Calculated properties

| formula | symmetry | case | method | remark | result |
|---|---|---|---|---|---|
| Al5Mn2Sc | No. 139 | neutral Sc monovacancy, calculated in a cell of 32 atoms | r2SCAN | - | mean radial shift ⟨Δr⟩ of the defect's first neighbours (negative if inward) -0.061 Å; largest displacement magnitude among host-lattice atoms 0.140 Å |
| AgRh2Sc3 | No. 123 | - | PET-OMat-S (machine-learned potential) | - | shear modulus (VRH average) 47.52 GPa; VRH Young's modulus 124.2 GPa; C11 186.4 GPa; C12 75.51 GPa; C13 75.13 GPa; C33 148.7 GPa |
| Sc2PdAg | Fm-3m | neutral Sc-on-Pd antisite, 32-atom cell | PBEsol+DMFT | - | largest screened d-shell local moment in the paramagnetic phase 0.026 Bohr magnetons; largest instantaneous d-shell magnetic moment 0.762 Bohr magnetons |
| nickel diantimonide(001) slab | No. 205 | 6.2 Å thin film | r2SCAN | - | E_surf 0.6 J m⁻² |
| La6AuIn2 | P-62m | - | HSE06 | - | density of states within about 0.4 eV of the Fermi energy 1.058 states/eV per atom |
| nickel orthosilicate spinel | - | As atom occupying a Si lattice site, site fraction 1/8 | r2SCAN | - | length of lattice vector a 8.081 Å; average distance from the impurity site to the 4 nearest atoms 1.834 Å; atomic volume change ΔΩ/Ω0 1.486 % |
| GaY2Te | No. 166 | - | OFR2 | - | density of states within about 0.4 eV of the Fermi energy 0.480 states/eV per atom |
| Ga5InAs3Sb3 | No. 25 | neutral Sb monovacancy (site 3 of 3), calculated in a cell of 24 atoms | B3LYP | doubtful | total spin moment ms of the cell 0.250 Bohr magnetons; maximum site-projected spin moment 0.068 Bohr magnetons |
| Zn2HgSe3 | No. 9 | - | PBEsol | - | formation energy from the elements -0.5 eV/atom |
| Bi3Au2(0001) slab | No. 194 | 13.3 Å thin film | rMGGAC | doubtful | density of states within about 0.2 eV of the Fermi energy 0.613 states/eV per atom |
| MgY2Pt3Ge4 | P-4m2 | neutral Y vacancy, 30-atom cell | r2SCAN | - | density of states within about 0.4 eV of the Fermi energy 0.407 states/eV per atom |
| B4P2AsSb | P-4m2 | neutral P interstitial, 32-atom cell | WC | - | total spin moment ms of the cell 0.986 Bohr magnetons; maximum site-projected spin moment 0.199 Bohr magnetons |